Simulation summary

r2SCAN meta-GGA predicts that Sc3RhGa3 (C2/m, no. 12) has a stiffness matrix element C44 of 64.3 GPa, a stiffness matrix element C55 of 51.5 GPa, a stiffness matrix element C66 of 49.5 GPa, a stiffness matrix element C15 of 2.3 GPa, a stiffness matrix element C25 of 5.5 GPa and a stiffness matrix element C35 of 5.8 GPa. r2SCAN meta-GGA predicts that Ba2Zn4GaAl3 (P-4m2, no. 115) has an average Bader volume per Ba atom of 26.4 Å^3, an average Bader volume per Zn atom of 22.9 Å^3, an average Bader volume per Ga atom of 22.5 Å^3 and an average Bader volume per Al atom of 19.1 Å^3. r2SCAN+rVV10 gives Ti2Te3 (P21/m, no. 11) a stiffness matrix element C11 of 84.3 GPa, a stiffness matrix element C12 of 27.0 GPa, a stiffness matrix element C13 of 34.4 GPa, a stiffness matrix element C22 of 87.3 GPa, a stiffness matrix element C23 of 30.1 GPa and a stiffness matrix element C33 of 92.7 GPa. r2SCAN meta-GGA gives PtCuGa2 (P-1, no. 2) a bare intraband plasma frequency ħω_p of 5.73 eV, a minimum Drude plasma frequency over polarization directions of 5.39 eV, an energy of the lowest-lying plasmon of 14.65 eV, a quasi-static Q_LSPR (−ε1/ε2) at 633 nm of 0.44, a solar absorptance αs (opaque) of 33 % and a light transmittance τv of a 10 nm layer of 26 %. r2SCAN meta-GGA predicts that the 155Gd Mössbauer spectrum of GdAu2Si2 (I4/mmm, no. 139) has a gadolinium isomer shift δIS (rel. to source in SmPd3 matrix) of 0.71 mm/s, a Gd quadrupole interaction eQV_zz of 0.05 mm/s, a zz component of the Gd electric-field-gradient tensor in its principal axis system of 0.109 ×10²¹ V/m² and a gadolinium electric field gradient (EFG) asymmetry parameter of 0.67. r2SCAN meta-GGA predicts that Sr2Ag5Ga5 (Pmmm, no. 47) has a ΔEf of -0.28 eV per atom. r2SCAN meta-GGA predicts that Ti2VAg (P4/mmm) has an average Bader volume per Ti atom of 12.9 Å^3, an average Bader volume per V atom of 17.0 Å^3 and an average Bader volume per Ag atom of 22.5 Å^3. r2SCAN+rVV10 shifted to the HSE06 gap gives Ba3CaP2Cl2 (Cm, no. 8) a RI (long-wavelength limit) of 2.31, an electronic contribution to the dielectric constant of 5.32, a RI at 589 nm of 2.73, a long-wavelength birefringence of 0.027, a Δn(589 nm) of 0.133 and an absorption threshold for vertical transitions at α = 1 μm⁻¹ of 1.97 eV.